Compound & Space group & System & Theory & Remark & Result \\
\hline
Ga$_3$Hf$_2$ & Fdd2 & structure optimized with r2SCAN, axes chosen so that b > a > c & PBEsol + Boltzmann transport with a constant mean free path & the same calculation in r2SCAN missed its lab check & ordinary R$_H$ (B ∥ a, B → 0, 295 K) 3.67 ×10⁻¹⁰ m³/C; ordinary R$_H$ at 295 K (H ∥ b, low-field limit, negative if electron-like) 0.798 ×10⁻¹⁰ m³/C; ordinary weak-field Hall coefficient at 295 K with the field along the c axis (negative for electron-like carriers) 8.66 ×10⁻¹⁰ m³/C; ordinary R$_H$ at 295 K (low-field limit, directional average, negative if electron-like) 4.38 ×10⁻¹⁰ m³/C \\
MgSr & Pm-3m & - & RPBE + Boltzmann transport with electron-phonon scattering & the same calculation in r2SCAN missed its lab check on Hall coefficients for a constant mean free path & 295 K ordinary Hall coeff. (low field, − for electrons, + for holes) 2.25 ×10⁻¹⁰ m³/C; Hall mobility limited by electron-phonon scattering at T = 295 K 11 cm²/(V s) \\
iridium ditelluride & C2/m & crystal structure from r²SCAN, cell edges b, c, a in order of increasing length & LAK + Boltzmann transport with a constant mean free path & the same calculation in r2SCAN missed its lab check; so anisotropic that a polycrystal's value can lie far from the mean & ordinary R$_H$ at 295 K (low-field limit, directional average, negative if electron-like) -2.56 ×10⁻¹⁰ m³/C \\
Heusler SnNi$_2$Lu & Fm-3m & r2SCAN lattice parameters and atomic positions & PBEsol + Boltzmann transport with a constant mean free path & the same calculation in r2SCAN missed its lab check & 295 K ordinary Hall coeff. (low field, − for electrons, + for holes) 0.880 ×10⁻¹⁰ m³/C \\
AlAu & P2$_1$/m & relaxed using the r2SCAN functional, b the shortest axis and c the longest & HSE06 + Boltzmann transport with a constant mean free path & the same calculation in r2SCAN missed its lab check; a component's sign depends on the scattering that is assumed; so anisotropic that a polycrystal's value can lie far from the mean & ordinary R$_H$ at 295 K (low-field limit, directional average, negative if electron-like) 0.562 ×10⁻¹⁰ m³/C \\
chromium diphosphide & C2/m & crystal structure from r²SCAN, cell edges b, c, a in order of increasing length & LAK + Boltzmann transport with a constant mean free path & the same calculation in r2SCAN missed its lab check; a component's sign depends on the scattering that is assumed; so anisotropic that a polycrystal's value can lie far from the mean & ordinary R$_H$ at 295 K (low-field limit, directional average, negative if electron-like) -0.420 ×10⁻¹⁰ m³/C \\
PbAu$_2$P$_2$ & Cmcm & at the r2SCAN equilibrium geometry, lattice constants ordered a < c < b & r2SCAN + SOC + Boltzmann transport with a constant mean free path & the same calculation in r2SCAN missed its lab check & ordinary R$_H$ (B ∥ a, B → 0, 295 K) 3.34 ×10⁻¹⁰ m³/C; ordinary R$_H$ at 295 K (H ∥ b, low-field limit, negative if electron-like) -0.631 ×10⁻¹⁰ m³/C; ordinary weak-field Hall coefficient at 295 K with the field along the c axis (negative for electron-like carriers) 0.395 ×10⁻¹⁰ m³/C; ordinary R$_H$ at 295 K (low-field limit, directional average, negative if electron-like) 1.03 ×10⁻¹⁰ m³/C \\
KNi2In9 & P6/mmm & r2SCAN structure & HSE06 + Boltzmann transport with a constant mean free path & the same calculation in r2SCAN missed its lab check; a component's sign depends on the scattering that is assumed & ordinary R$_H$ (B ∥ a, B → 0, 295 K) 0.829 ×10⁻¹⁰ m³/C; ordinary weak-field Hall coefficient at 295 K with the field along the c axis (negative for electron-like carriers) -1.91 ×10⁻¹⁰ m³/C; ordinary R$_H$ at 295 K (low-field limit, directional average, negative if electron-like) -0.083 ×10⁻¹⁰ m³/C \\
NiZr$_2$As$_2$ & P6$_3$/mmc & r2SCAN lattice parameters and atomic positions & LAK + Boltzmann transport with a constant relaxation time & the same calculation in r2SCAN missed its lab check on Hall coefficients for a constant mean free path & ordinary R$_H$ (B ∥ a, B → 0, 295 K) -37.2 ×10⁻¹⁰ m³/C; ordinary weak-field Hall coefficient at 295 K with the field along the c axis (negative for electron-like carriers) -29.0 ×10⁻¹⁰ m³/C; ordinary R$_H$ at 295 K (low-field limit, directional average, negative if electron-like) -34.5 ×10⁻¹⁰ m³/C \\
HfOs & Pm-3m & - & PBEsol + Boltzmann transport with electron-phonon scattering & the same calculation in r2SCAN missed its lab check on Hall coefficients for a constant mean free path & 295 K ordinary Hall coeff. (low field, − for electrons, + for holes) 13.8 ×10⁻¹⁰ m³/C; Hall mobility limited by electron-phonon scattering at T = 295 K 380 cm²/(V s) \\
CdPt$_2$Sr$_2$ & Immm & r2SCAN-optimized geometry with lattice parameters a < b < c & LAK + Boltzmann transport with a constant mean free path & the same calculation in r2SCAN missed its lab check; a component's sign depends on the scattering that is assumed & ordinary R$_H$ (B ∥ a, B → 0, 295 K) -0.267 ×10⁻¹⁰ m³/C; ordinary R$_H$ at 295 K (H ∥ b, low-field limit, negative if electron-like) -1.62 ×10⁻¹⁰ m³/C; ordinary weak-field Hall coefficient at 295 K with the field along the c axis (negative for electron-like carriers) -0.796 ×10⁻¹⁰ m³/C; ordinary R$_H$ at 295 K (low-field limit, directional average, negative if electron-like) -0.896 ×10⁻¹⁰ m³/C \\
silver subfluoride (Ag2F) & P-3m1 & r2SCAN structure & HSE06 + Boltzmann transport with a constant mean free path & the same calculation in r2SCAN missed its lab check; so anisotropic that a polycrystal's value can lie far from the mean & ordinary R$_H$ (B ∥ a, B → 0, 295 K) -1.55 ×10⁻¹⁰ m³/C; ordinary weak-field Hall coefficient at 295 K with the field along the c axis (negative for electron-like carriers) -2.73 ×10⁻¹⁰ m³/C; ordinary R$_H$ at 295 K (low-field limit, directional average, negative if electron-like) -1.95 ×10⁻¹⁰ m³/C \\
Sc5Pt9Si7 & P-6 & r2SCAN structure & LAK + Boltzmann transport with a constant relaxation time & the same calculation in r2SCAN missed its lab check on Hall coefficients for a constant mean free path; so anisotropic that a polycrystal's value can lie far from the mean & ordinary R$_H$ (B ∥ a, B → 0, 295 K) 22.2 ×10⁻¹⁰ m³/C; ordinary weak-field Hall coefficient at 295 K with the field along the c axis (negative for electron-like carriers) -31.3 ×10⁻¹⁰ m³/C; ordinary R$_H$ at 295 K (low-field limit, directional average, negative if electron-like) 4.39 ×10⁻¹⁰ m³/C \\
SnPd$_5$P & P4/mmm & r2SCAN lattice parameters and atomic positions & LAK + Boltzmann transport with a constant mean free path & the same calculation in r2SCAN missed its lab check; the mean Hall coefficient's sign depends on the scattering that is assumed & ordinary R$_H$ (B ∥ a, B → 0, 295 K) -0.839 ×10⁻¹⁰ m³/C; ordinary weak-field Hall coefficient at 295 K with the field along the c axis (negative for electron-like carriers) -2.89 ×10⁻¹⁰ m³/C; ordinary R$_H$ at 295 K (low-field limit, directional average, negative if electron-like) -1.52 ×10⁻¹⁰ m³/C \\
γ-NiZrH$_3$ & - & at the r2SCAN equilibrium geometry, lattice constants ordered a < c < b & r2SCAN + Boltzmann transport with a constant relaxation time & this method missed its lab check on Hall coefficients for a constant mean free path; a component's sign depends on the scattering that is assumed & ordinary R$_H$ (B ∥ a, B → 0, 295 K) 0.062 ×10⁻¹⁰ m³/C; ordinary R$_H$ at 295 K (H ∥ b, low-field limit, negative if electron-like) -0.184 ×10⁻¹⁰ m³/C; ordinary weak-field Hall coefficient at 295 K with the field along the c axis (negative for electron-like carriers) 1.80 ×10⁻¹⁰ m³/C; ordinary R$_H$ at 295 K (low-field limit, directional average, negative if electron-like) 0.559 ×10⁻¹⁰ m³/C \\
PdBaSi & P2$_1$3 & r2SCAN lattice parameters and atomic positions & r2SCAN + SOC + Boltzmann transport with a constant relaxation time & the same calculation in r2SCAN missed its lab check on Hall coefficients for a constant mean free path & 295 K ordinary Hall coeff. (low field, − for electrons, + for holes) 12.4 ×10⁻¹⁰ m³/C \\
D019 lanthanum trialuminide & - & r2SCAN lattice parameters and atomic positions & r2SCAN + Boltzmann transport with a constant mean free path & this method missed its lab check; the mean Hall coefficient's sign depends on the scattering that is assumed; the bands' parts of the mean Hall coefficient nearly cancel, so unequal scattering could change even its sign; so anisotropic that a polycrystal's value can lie far from the mean & ordinary R$_H$ (B ∥ a, B → 0, 295 K) 2.71 ×10⁻¹⁰ m³/C; ordinary weak-field Hall coefficient at 295 K with the field along the c axis (negative for electron-like carriers) -9.70 ×10⁻¹⁰ m³/C; ordinary R$_H$ at 295 K (low-field limit, directional average, negative if electron-like) -1.43 ×10⁻¹⁰ m³/C \\
SrNi4Sn2 & I4/mcm & r2SCAN structure & LAK + Boltzmann transport with a constant relaxation time & the same calculation in r2SCAN missed its lab check on Hall coefficients for a constant mean free path & ordinary R$_H$ (B ∥ a, B → 0, 295 K) -0.818 ×10⁻¹⁰ m³/C; ordinary weak-field Hall coefficient at 295 K with the field along the c axis (negative for electron-like carriers) -2.66 ×10⁻¹⁰ m³/C; ordinary R$_H$ at 295 K (low-field limit, directional average, negative if electron-like) -1.43 ×10⁻¹⁰ m³/C \\
Tl$_2$Mg$_5$ & Ibam & structure optimized with r2SCAN, axes chosen so that b > a > c & HSE06 + Boltzmann transport with a constant relaxation time & the same calculation in r2SCAN missed its lab check on Hall coefficients for a constant mean free path & ordinary R$_H$ (B ∥ a, B → 0, 295 K) -1.80 ×10⁻¹⁰ m³/C; ordinary R$_H$ at 295 K (H ∥ b, low-field limit, negative if electron-like) -1.77 ×10⁻¹⁰ m³/C; ordinary weak-field Hall coefficient at 295 K with the field along the c axis (negative for electron-like carriers) 0.401 ×10⁻¹⁰ m³/C; ordinary R$_H$ at 295 K (low-field limit, directional average, negative if electron-like) -1.06 ×10⁻¹⁰ m³/C \\
IrLuGe & Pnma & relaxed using the r2SCAN functional, b the shortest axis and c the longest & r2SCAN + SOC + Boltzmann transport with a constant relaxation time & the same calculation in r2SCAN missed its lab check on Hall coefficients for a constant mean free path; the mean Hall coefficient's sign depends on the scattering that is assumed & ordinary R$_H$ (B ∥ a, B → 0, 295 K) 11.9 ×10⁻¹⁰ m³/C; ordinary R$_H$ at 295 K (H ∥ b, low-field limit, negative if electron-like) 5.01 ×10⁻¹⁰ m³/C; ordinary weak-field Hall coefficient at 295 K with the field along the c axis (negative for electron-like carriers) -4.20 ×10⁻¹⁰ m³/C; ordinary R$_H$ at 295 K (low-field limit, directional average, negative if electron-like) 4.23 ×10⁻¹⁰ m³/C \\
Pt2CuAl & P4/mmm & r2SCAN structure & HSE06 + Boltzmann transport with a constant relaxation time & the same calculation in r2SCAN missed its lab check on Hall coefficients for a constant mean free path & ordinary R$_H$ (B ∥ a, B → 0, 295 K) 2.23 ×10⁻¹⁰ m³/C; ordinary weak-field Hall coefficient at 295 K with the field along the c axis (negative for electron-like carriers) 8.36 ×10⁻¹⁰ m³/C; ordinary R$_H$ at 295 K (low-field limit, directional average, negative if electron-like) 4.28 ×10⁻¹⁰ m³/C \\
Zr5GeSb3 & P63/mcm & r2SCAN structure & HSE06 + Boltzmann transport with a constant mean free path & the same calculation in r2SCAN missed its lab check & ordinary R$_H$ (B ∥ a, B → 0, 295 K) -18.1 ×10⁻¹⁰ m³/C; ordinary weak-field Hall coefficient at 295 K with the field along the c axis (negative for electron-like carriers) -4.55 ×10⁻¹⁰ m³/C; ordinary R$_H$ at 295 K (low-field limit, directional average, negative if electron-like) -13.6 ×10⁻¹⁰ m³/C \\
Hg$_2$Sr$_3$ & P4/mbm & r2SCAN lattice parameters and atomic positions & HSE06 + Boltzmann transport with a constant relaxation time & the same calculation in r2SCAN missed its lab check on Hall coefficients for a constant mean free path; a lower, magnetic state may exist; the mean Hall coefficient's sign depends on the scattering that is assumed & ordinary R$_H$ (B ∥ a, B → 0, 295 K) -0.236 ×10⁻¹⁰ m³/C; ordinary weak-field Hall coefficient at 295 K with the field along the c axis (negative for electron-like carriers) 0.118 ×10⁻¹⁰ m³/C; ordinary R$_H$ at 295 K (low-field limit, directional average, negative if electron-like) -0.118 ×10⁻¹⁰ m³/C \\
BiY$_2$O$_2$ & I4/mmm & r2SCAN lattice parameters and atomic positions & PBEsol + Boltzmann transport with a constant relaxation time & the same calculation in r2SCAN missed its lab check on Hall coefficients for a constant mean free path; may not be converged; so anisotropic that a polycrystal's value can lie far from the mean; numerically unsure, as it hardly conducts in one direction & ordinary R$_H$ (B ∥ a, B → 0, 295 K) -1.65 ×10⁻¹⁰ m³/C; ordinary weak-field Hall coefficient at 295 K with the field along the c axis (negative for electron-like carriers) 0.665 ×10⁻¹⁰ m³/C; ordinary R$_H$ at 295 K (low-field limit, directional average, negative if electron-like) -0.875 ×10⁻¹⁰ m³/C \\
PdNa$_2$H$_2$ & I4/mmm & r2SCAN lattice parameters and atomic positions & HSE06 + Boltzmann transport with a constant mean free path & the same calculation in r2SCAN missed its lab check; so anisotropic that a polycrystal's value can lie far from the mean & ordinary R$_H$ (B ∥ a, B → 0, 295 K) -203 ×10⁻¹⁰ m³/C; ordinary weak-field Hall coefficient at 295 K with the field along the c axis (negative for electron-like carriers) -13.4 ×10⁻¹⁰ m³/C; ordinary R$_H$ at 295 K (low-field limit, directional average, negative if electron-like) -140 ×10⁻¹⁰ m³/C \\
Ti5Si3 & P63/mcm & r2SCAN structure & LAK + Boltzmann transport with a constant mean free path & the same calculation in r2SCAN missed its lab check & ordinary R$_H$ (B ∥ a, B → 0, 295 K) 0.236 ×10⁻¹⁰ m³/C; ordinary weak-field Hall coefficient at 295 K with the field along the c axis (negative for electron-like carriers) 1.29 ×10⁻¹⁰ m³/C; ordinary R$_H$ at 295 K (low-field limit, directional average, negative if electron-like) 0.588 ×10⁻¹⁰ m³/C \\
LiAg2Ge & Fm-3m & r2SCAN structure & PBEsol + Boltzmann transport with a constant mean free path & the same calculation in r2SCAN missed its lab check & 295 K ordinary Hall coeff. (low field, − for electrons, + for holes) 2.11 ×10⁻¹⁰ m³/C \\
CaAuSn & Imm2 & r2SCAN structure, axes a < b < c & r2SCAN + SOC + Boltzmann transport with a constant mean free path & the same calculation in r2SCAN missed its lab check; a component's sign depends on the scattering that is assumed; so anisotropic that a polycrystal's value can lie far from the mean & ordinary R$_H$ (B ∥ a, B → 0, 295 K) -5.56 ×10⁻¹⁰ m³/C; ordinary R$_H$ at 295 K (H ∥ b, low-field limit, negative if electron-like) 17.1 ×10⁻¹⁰ m³/C; ordinary weak-field Hall coefficient at 295 K with the field along the c axis (negative for electron-like carriers) -9.39 ×10⁻¹⁰ m³/C; ordinary R$_H$ at 295 K (low-field limit, directional average, negative if electron-like) 0.729 ×10⁻¹⁰ m³/C \\
AlNiHf & P-62m & r2SCAN lattice parameters and atomic positions & r2SCAN + SOC + Boltzmann transport with a constant relaxation time & the same calculation in r2SCAN missed its lab check on Hall coefficients for a constant mean free path; so anisotropic that a polycrystal's value can lie far from the mean & ordinary R$_H$ (B ∥ a, B → 0, 295 K) 0.501 ×10⁻¹⁰ m³/C; ordinary weak-field Hall coefficient at 295 K with the field along the c axis (negative for electron-like carriers) 41.2 ×10⁻¹⁰ m³/C; ordinary R$_H$ at 295 K (low-field limit, directional average, negative if electron-like) 14.1 ×10⁻¹⁰ m³/C \\
BiCuCa & P6$_3$/mmc & r2SCAN lattice parameters and atomic positions & PBEsol + Boltzmann transport with a constant relaxation time & the same calculation in r2SCAN missed its lab check on Hall coefficients for a constant mean free path; without dispersion, so weakly bound layers or chains may lie too far apart; its Fermi surface is small, so slight doping could change this greatly; it has a gap, or nearly one, in some functional, so may be no metal; the mean Hall coefficient's sign depends on the scattering that is assumed; so anisotropic that a polycrystal's value can lie far from the mean & ordinary R$_H$ (B ∥ a, B → 0, 295 K) 166 ×10⁻¹⁰ m³/C; ordinary weak-field Hall coefficient at 295 K with the field along the c axis (negative for electron-like carriers) 261 ×10⁻¹⁰ m³/C; ordinary R$_H$ at 295 K (low-field limit, directional average, negative if electron-like) 198 ×10⁻¹⁰ m³/C \\
In$_2$Ir & Fddd & r2SCAN-optimized geometry with lattice parameters a < b < c & LAK + Boltzmann transport with a constant mean free path & the same calculation in r2SCAN missed its lab check & ordinary R$_H$ (B ∥ a, B → 0, 295 K) -1.31 ×10⁻¹⁰ m³/C; ordinary R$_H$ at 295 K (H ∥ b, low-field limit, negative if electron-like) 4.25 ×10⁻¹⁰ m³/C; ordinary weak-field Hall coefficient at 295 K with the field along the c axis (negative for electron-like carriers) 0.241 ×10⁻¹⁰ m³/C; ordinary R$_H$ at 295 K (low-field limit, directional average, negative if electron-like) 1.06 ×10⁻¹⁰ m³/C \\
MnP-type molybdenum monoarsenide & - & relaxed using the r2SCAN functional, b the shortest axis and c the longest & LAK + Boltzmann transport with a constant relaxation time & the same calculation in r2SCAN missed its lab check on Hall coefficients for a constant mean free path & ordinary R$_H$ (B ∥ a, B → 0, 295 K) -2.79 ×10⁻¹⁰ m³/C; ordinary R$_H$ at 295 K (H ∥ b, low-field limit, negative if electron-like) -5.47 ×10⁻¹⁰ m³/C; ordinary weak-field Hall coefficient at 295 K with the field along the c axis (negative for electron-like carriers) 3.14 ×10⁻¹⁰ m³/C; ordinary R$_H$ at 295 K (low-field limit, directional average, negative if electron-like) -1.71 ×10⁻¹⁰ m³/C \\